Simulation summary

Sr2PdAl2Ga [P-6m2, No. 187]; DFT (PBEsol); transverse speed of sound in a polycrystal: 2.452 km/s; elastic Debye temperature: 277.2 K
Li2SrPbBi2 [P-3m1, No. 164]; PBEsol+D3(BJ); formation energy: -0.62 eV per atom
ordered KNa0.5Li0.5Se [P-4m2, No. 115]; r2SCAN meta-GGA; lattice constant a: 4.640 Å; lattice constant c: 7.474 Å; density: 2.746 g/cm³; mean distance to the nearest neighbour: 2.975 Å; mean distance from Se to its 4 nearest neighbours: 2.795 Å
BaRuPb2O6 [R-3, No. 148], lattice fixed to that of CaRuPb2O6; revTPSS; net magnetic moment: 0.14 μB per atom
ZnAlGaSe3Te [P1, No. 1]; DFT (PBEsol); static dielectric constant: 10.7
CaB2Se4 [Cccm]; DFT (PBEsol); formation energy: -0.66 eV per atom
rhombohedral Bi2Te3, -3% uniaxial deformation along [11-20]; r²SCAN+D3(BJ); calculated band gap: 0.70 eV [measured: unstrained Bi2Te3 (R-3m): band gap = 0.15 eV (300 K)]
orthorhombic Cu2GeSe3; WC; density of states within about 0.2 eV of the Fermi level: 0.157 states/eV per atom